Calculated properties

According to transition-state theory on HSE06-D3(BJ)//r2SCAN+rVV10, the reaction O-H* + SiH2I2 → O-SiH2I* + HI on a-SiO2 (4.1 OH/nm²) (surface cell area 1.45 nm², p = 10 Pa) (remark: r2SCAN+rVV10 missed its lab check on sticking probabilities; one patch of a glass that a learned potential made; the slab has a lower form) has a log10 of net reaction events per site per second at 150 °C, disregarding competing reactions of -2.8, a log10 of net reaction events per site per second at 250 °C, disregarding competing reactions of -2.5, a log10 of net reaction events per site per second at 350 °C, disregarding competing reactions of -2.3 and a log10 of net reaction events per site per second at 450 °C, disregarding competing reactions of -2.1.